DFT results

## substitutional Ag on the Te site in freestanding 2H-MoTe₂ monolayer
rev-vdW-DF2 results
most stable charge state for EF at midgap: 0.00 e

## TaBe₃ (R3̄m), r²SCAN geometry
PBEsol + Boltzmann transport with a constant relaxation time results
remark: the same calculation in r2SCAN missed its lab check on Hall coefficients for a constant mean free path; the mean Hall coefficient's sign depends on the scattering that is assumed
ordinary RH (B ∥ a, B → 0, 295 K): 2.93 ×10⁻¹⁰ m³/C
ordinary part of the weak-field Hall coefficient at 295 K for H//c (RH < 0 if electron-like): -2.07 ×10⁻¹⁰ m³/C
direction-averaged ordinary low-field Hall coefficient RH at 295 K (negative for electrons): 1.26 ×10⁻¹⁰ m³/C

## chlorine substituting for oxygen in amorphous indium zinc oxide with In:Zn = 1:3, O site, d(O–Zn) = 1.98, 2.03, 2.04 Å and d(O–In) = 2.06 Å in the defect-free cell
HISS results
remark: a learned potential made the glass; not checked against measurements; one site in one model; the ion has left its site, so it's more like an interstitial near a neutral vacancy
(+/-) level's depth below the conduction band minimum: -0.49 eV

## InP (space group F-43m) doped with 3.1×10²⁰ cm⁻³ Ge occupying 1.56% of the P sublattice, neutral dopants in a periodic supercell, lattice constants fixed at the undoped r2SCAN+rVV10 values, without SOC
TASK on r2SCAN geometries results
remark: not checked against measurements; its carriers are neither clearly free nor bound; the valence band edge is ill-defined
calculated average energy of the dopant-induced band in the gap above Ev: 0.05 eV
calculated energy of the in-gap impurity band bottom with respect to the valence band edge: 0.00 eV
calculated upper edge of the dopant-induced band in the gap with respect to the valence-band maximum: 0.14 eV
occupancy of the in-gap impurity band: 72 %
fraction of the in-gap impurity band localized on Ge: 13 %
proportion of the impurity-induced gap states on the germanium atom's nearest neighbours: 12 %

## Al₃Nb (I4/mmm), hydrogen displaced off-center from the aluminum lattice site, 4d Wyckoff site of Al, TiAl3 structure type, Pearson symbol tI8
PBEsol + defect scattering theory results
remark: not checked against measurements; only the initial slope, as a whole at.% may add far less; may not be converged with the cell's size
orientationally averaged specific residual resistivity (dilute limit): 76.9 μΩ cm per at.%

## dmpd adsorbed on Ru(10-11), dmpd: 2,4-dimethylpentadienyl
rev-vdW-DF2 results
shortest C–Ru bond length between adsorbate and surface: 2.13 Å
shortest H–Ru bond length between adsorbate and surface: 1.92 Å
longest C-H bond length in the adsorbate: 1.17 Å
longest carbon-carbon bond length in the adsorbate: 1.51 Å

## sinoite (Si₂N₂O), C-on-N substitution (CN), q = 0, point group C1
PBEsol at r2SCAN's lattice results
mean separation of the defect's carbon atom from 3 neighbouring silicon atoms: 1.805 Å

## gas-phase reaction Zr(NMe2)4(C2H4) → Zr(NMe2)4 + C2H4
PBE0-D3(BJ) results
remark: a ligand is only loosely held
d_min(Zr-C) to the leaving ligand in the reactant: 4.253 Å
d_max(Zr-C) to the leaving ligand in the reactant: 4.417 Å
overall Wiberg-Mayer bond order between the leaving ligand and the rest of the complex: 0.00
QTAIM charge of the leaving ligand in the reactant: 0.00 e
electronic bond dissociation energy without fragment relaxation: 20 kJ mol⁻¹

## gas-phase reaction BCl3(PMe3) → BCl3 + PMe3
a collision-limit estimate on ωB97M-V//PBE0-D3(BJ) results
remark: not checked against measurements
upper-bound log10 k(p→∞) at 200 °C, with k in s⁻¹: 5.2
upper-bound log10 k(p→∞) at 300 °C, with k in s⁻¹: 7.5
upper-bound log10 k(p→∞) at 400 °C, with k in s⁻¹: 9.1

## a-InGaZnO₄ at a low density of 5.24 g/cm³, O atom (bonded to 1 In and 2 Ga; 2.87 Å from the defect) at an O vacancy holding two H (charge 0; as two H on metals; the missing O was bonded to 2 In and 1 Ga; nearest metals Ga at 1.8 Å, In at 2.3 Å, In at 2.4 Å, Ga at 3.2 Å and Ga at 3.4 Å)
HSE06 on r2SCAN geometries results
remark: such values missed their lab check; a learned potential made the glass
¹⁷O C_Q: 5.32 MHz

## a Si dangling bond (backed by two O and one Si) near the interface of SiO2 on Si0.75Ge0.25(110) strained to Si, 1.4 Å into the amorphous SiO2 from interface 1, total charge 0, reaction: Si-H → H in one of that atom's back bonds
r2SCAN meta-GGA results
remark: one path at one site in one model; the bonds that change differ from those named; a lower spin state wasn't relaxed; the same calculation in HSE06 missed its lab check
ETS − EIS: 2.62 eV
Ea,rev: 0.87 eV

## Cu2O(100) with 5.6 bridging OH per nm² (a model of copper's native oxide), reaction AlMe3 → C3H8Al* + H* (by C-H scission; AlMe3 = trimethylaluminium), 1.43 nm² cell
r2SCAN+rVV10 results
remark: this method missed its lab check on barriers; a lower path may exist
reaction barrier from the adsorbed state: 1.33 eV
apparent activation energy relative to the separated reactants: -0.11 eV

## NbP (I4₁md), freestanding [110]-oriented nanowire, 0.93 nm in diameter,, Nb₁₀P₁₀ per period, 20 atoms in total
RPBE on rescaled r2SCAN geometries results
remark: this method missed its lab check on elements' work functions; partly reconstructed from the ideal cut
work function: 3.95 eV

## aqueous cleavage of the Si-O bond of Si(OH)-O at a corner of the cube Si8O12, whose other corners bear H (a cluster model of SiO2) by water, 3 additional explicit water molecules, pure water, associative mechanism
ωB97M-V/C-PCM//B3LYP-D4 results
remark: this method missed its lab check
G_rel of the reactant complex (RC) at 25 °C, with the infinitely separated reactants set to zero: 15.2 kJ mol⁻¹
ΔG of TS1 for Si-O bond formation at 25 °C with respect to the separate reactants: 62.3 kJ mol⁻¹
G_rel of the intermediate (adduct, 25 °C, separated reactants as reference): 61.4 kJ mol⁻¹
Gibbs free energy of TS2 (Si–O bond cleavage with 4 H transfers) relative to the separated reactants at 25 °C: 103.4 kJ mol⁻¹
G_rel of the product complex (25 °C, reference: infinitely separated reactants): 21.0 kJ mol⁻¹

## self-trapped holes (a peroxide at charge +2) in amorphous Ga-Zn oxide (Ga:Zn = 2:1), on atoms within a few Å of an O site at the top of the valence band, originally bonded to Ga at 1.86 Å, Zn at 1.88 Å, Zn at 2.00 Å, Fermi level at the conduction band minimum, against the perfect film
HSE06 (relaxed in HSE06) results
remark: a learned potential made the glass; not checked against measurements, and a related check on crystals missed; one site in one model; includes a lasting rearrangement of the glass; a lower form of another sort isn't counted
energy of formation for charge state +1: 2.46 eV

## O₃ on wurtzite ZnO(0001) hydroxylated with 5.6 bridging OH per square nanometre, molecular adsorption, coverage 0.92 nm⁻²
HSE06-D3//r2SCAN+rVV10 results
remark: not checked against measurements; the program warned about an electronic state; the gap nearly closes, so it's sensitive to the cell and method; the slab has an unscreened polarization field; a bond of the surface opens
binding energy to the surface (negative if bound): -0.51 eV

## SrAg₅ (P6/mmm)
DFT (PBEsol) results
remark: not checked against measurements
aa component of the squared intraband plasma frequency, (ħω_p,aa)²: 30.1 eV²
ħ²ω_p² (Drude, E ∥ c): 62.3 eV²

## the reaction SiH2Br* → SiHBr* + H* on Si-terminated NbSi2(10-12)
harmonic transition-state theory on rev-vdW-DF2 results
remark: this method missed its lab check on barriers; further bonds break past the saddle
log10(k1/s⁻¹), forward step, T = 200 °C: 13.0
log10(k1/s⁻¹), forward step, T = 300 °C: 13.1
log10(k1/s⁻¹), forward step, T = 400 °C: 13.1
log10 of the reverse rate constant in s⁻¹ at 300 °C, per site at unit coverages: 9.6

## gas-phase dissociative ionization e⁻ + GaMe2(hfac) → GaMe2 + hfac⁺ (rearranged) + 2 e⁻, hfac: hexafluoroacetylacetonato
r2SCAN-D4//ωB97X-D3(BJ) results
remark: not checked against measurements
thermochemical threshold at 0 K: 14.91 eV

## B-substituted wurtzite AlN (16.7% cation-site substitution), (0001) film, equibiaxial strain +1%, one SQS realization (Al₄₀B₈N₄₈), lowest unconstrained path found for polarization switching in 48 f.u.
r2SCAN+rVV10 results
volume per cation at the transition state: 19.71 Å3
axial ratio c/a of the saddle-point configuration: 1.607
calculated E_gap (at the transition state): 4.27 eV

## the reaction MoOF* → MoF* + O* on Mo(110) precovered with 8.9 C per nm², 1.12 nm² cell
optB88-vdW//rev-vdW-DF2 results
remark: the same calculation in rev-vdW-DF2 missed its lab check on clean surfaces' barriers; the surface itself rearranges; the layer rearranges into a higher form than its reference, and a lower one may exist; the layer has a lower arrangement that the search missed; may include a further rebuilding of the surface
reverse barrier referenced to the products adsorbed separately: 0.96 eV

## NiSi(010) (clean surface, Pnma indexing, b = shortest axis), reacted SiF2 (split into FSi (on Ni and Si) and F (on Si)), coverage 0.89 × 10¹⁴ cm⁻²
r2SCAN on r2SCAN+rVV10 geometries results
remark: the thin slab distorts; the surface is metastable, as it has a lower form; other products may be lower
electron work function (EWF) with adsorbate: 5.26 eV

## WF₂(OH)⁺ formation from gas-phase WF₃(OH) (e⁻ + WF₃(OH) → WF₂(OH)⁺ + F + 2e⁻)
r2SCAN-D4//ωB97X-D3(BJ) results
remark: not checked against measurements; a ground state's spin is unsure
thermochemical threshold at 0 K: 13.15 eV

## hydroxylated (101) face of α-cristobalite SiO₂ with 4.9 OH nm⁻² present as single silanols, band of the bend of OH bonded to Mo and Si (one mode per cell) at the reacting site after the step Mo(CO)6 → Mo(CO)5* + CO, slab model with a cell area of 1.6 nm²
DFT (PBEsol) results
remark: not checked against measurements; the product may have lower forms; rough, from few k-points
total in-plane IR intensity per cell (both components added): 170 km/mol

## clean Cu(111), surface Cu atom (bonded to 9 Cu, and to O of the adsorbate; 0.1 Å above the adsorbate-free surface's top heavy atom; one of 2 alike) beside intact adsorbed hexafluoroacetylacetone (enol), coverage 1.14 × 10¹⁴ cm⁻²
r2SCAN ΔSCF on r2SCAN+rVV10 geometries results
remark: its lab check passed, but had no case like this
Fermi-referenced Cu 2p3/2 XPS binding energy calibrated to a single measured peak: 932.41 eV
Cu 2p3/2 chemical shift referenced to the substrate's own Cu 2p3/2 line: -0.39 eV
initial-state contribution to the Cu 2p3/2 core-level shift relative to the substrate peak: -0.36 eV
core-hole screening contribution to the Cu 2p3/2 BE shift relative to the substrate signal: -0.03 eV

## CH₃I* → CH₃* + I* on Ir(111)
harmonic transition-state theory on RPBE//rev-vdW-DF2 results
log10(k1/s⁻¹), forward step, T = 200 °C: 5.6
log10(k1/s⁻¹), forward step, T = 300 °C: 6.9
log10(k1/s⁻¹), forward step, T = 400 °C: 7.7
log10 of the reverse rate constant in s⁻¹ at 300 °C, per site at unit coverages: -3.0
log10 γ at 300 °C, γ = reaction probability per gas-surface collision: -6.6

## wurtzite AlN with Mg on 16.7% of the cation sites and Hf on 16.7% of the cation sites, (0001) film at -1% biaxial strain, one quasi-random Al32Mg8Hf8N48 cell, single domain
DFT (PBEsol) results
remark: not checked against measurements
e33: 2.11 C m⁻²
e31: -0.72 C m⁻²
e15: -0.38 C m⁻²
substrate-clamped piezoelectric coefficient (e31,f): -1.80 C m⁻²

## elementary step NH₂* → NH* + H* over the silicon-terminated (021) facet of C49-phase TiSi₂ (axis convention a < c < b)
r2SCAN+rVV10//rev-vdW-DF2 results
remark: not checked against measurements
reaction energy with each species adsorbed separately: 0.17 eV

## fifth transition state in the aqueous cleavage of the Ge-O bond of GeF3-OSiH3 (a cluster model of SiGe's oxide) by HF, 3 further explicit waters, etchant at 1 mol/L, associative path; at this point: Ge-O breaks
B3LYP-D4/C-PCM results
r(Ge–O_leaving): 2.980 Å
imaginary frequency (absolute value): 65 1/cm

## hydroxylated monoclinic HfO₂(1̄11) with terminal and bridging OH densities of 2.3 and 2.3 nm⁻² respectively, band of the O-H stretch of hydrogen-bonded OH bonded to two Hf (the lower in wavenumber of 2 such; one mode per cell) at the reacting site after the step O-H* + MoO2Cl2 → O-MoO2Cl* + HCl, slab model with a cell area of 1.3 nm²
r2SCAN+rVV10 results
remark: the product may have lower forms
⟨d⟩ of the stretching bonds: 0.990 Å
Cartesian harmonic force constant k coupling the two atoms along their bond: 36.6 eV/Å²
H-bond length d(H···O): 1.78 Å

## polar orthorhombic Hf₀.₅Zr₀.₅O₂ (No. 29) with 3.12% of the anions replaced by N and 1.56% of the O sites vacant to balance charge, Hf₁₆Zr₁₆O₆₁N₂ SQS (one configuration), (001) film, in-plane strain 0% biaxial, single domain, long axis labelled 1, polarization axis labelled 3 with its sense taken from the fluorite parent
r2SCAN meta-GGA results
remark: not checked against measurements
elastic modulus C11: 375 GPa
elastic modulus C22: 397 GPa
elastic modulus C33: 403 GPa
elastic modulus C23: 133 GPa
elastic modulus C13: 112 GPa
elastic modulus C12: 145 GPa

## gaseous HfEt(NMe2), name: (dimethylamido)(ethyl)hafnium
CCSD(T)//ωB97X-D3(BJ) results
remark: not checked against measurements; more diffuse functions might bind the anion more
vertical electron detachment energy of the anion: 0.19 eV